First-principles data

According to r2SCAN ΔSCF on r2SCAN+rVV10 geometries, a surface Zn atom (bonded to F and 2 O, and to Cl of the adsorbate; 1.0 Å below the adsorbate-free surface's top heavy atom) beside reacted SiCl4 (split into Cl3Si (on O) and Cl (on Zn)) on fluorinated wurtzite ZnO(10-10), with 11.9 F per nm² (coverage 0.75 per nm²) (remark: its lab check passed, but had no case like this; the surface is metastable, as it has a lower form; its calibration, in a metal, may not carry over; other products may be lower) has a Zn 2p3/2 BE (vs. E_vac of the adsorbate-free surface, one-point calibration to experiment) of 1028.61 eV.